formula, space group, case, method, remark, electronic DOS in a window of about ±0.4 eV centered on the Fermi energy [states/eV per atom]
Pb4SnGe, P4/mmm, -, r²SCAN, -, 0.407
ZrMoS4, P-6m2, "Nb substituting for Mo, 25% Nb", GGA-PBE, -, 0.267
HfTa2C3, C2/m, "N substituting for C (site 1 of 2), 1 in 15", AM05, -, 0.274
HfTi2N3, P-3m1, "neutral Ti-on-Hf antisite, 24-atom cell", r²SCAN, -, 0.373
intermetallic BaHg, #221, "neutral Ba vacancy defect, 32-atom host supercell", GGA-PBEsol, -, 0.790
CSi3, #156, -, GGA-PBEsol, -, 0.229
intermetallic TaMoCo6, #123, -, r²SCAN, -, 0.787
NiAs-type nickel antimonide, -, "Ge dopant on a Sb site, 1-in-16 replacement", r2SCAN+SOC, -, 0.475
1T-NbS2, P-3m1, -, LDA, -, 0.536
intermetallic MgCuZn, #74, "Cd dopant on a Mg site, 25% Cd doping", GGA-PBEsol, -, 0.230
Sc6InAlC2 (scandium indium aluminum carbide), #123, "W dopant on a Sc site (site 3 of 3), 1-in-18 replacement", GGA-PBE, "doubtful: the average over energy may be far from the value at the Fermi level itself, and can even change the other way", 0.366
hcp Al, P63/mmc, "Cd substituting for Al, 1 in 48", r²SCAN, doubtful, 0.348
SnSi2Ge3, #156, "S dopant on a Ge site (next to 1 Ge and 3 Sn), 1-in-12 replacement", GGA-PBE, -, 0.224
intermetallic LaCoAl4, #51, "neutral Al vacancy defect (next to 2 Co), 24-atom host supercell", RPBE, -, 0.389
LaRhGe3 (lanthanum rhodium germanide), #42, biaxially strained by +1.2% in the ordered crystal's own (110) plane, r²SCAN, -, 0.309
AlTaCSi, R3m, "neutral Si vacancy, 28-atom cell", GGA-PBEsol, -, 0.307